Calculations on ordered Sn1.5Ge0.5SiN4 [Pm, monoclinic] (+2% isotropic strain within the (001) plane) with DFT (PBE) yield a maximum first-shell Si–neighbour separation r_max of 1.876 Å and a perpendicular strain ε_⊥ along the (001) normal of -1.668 %.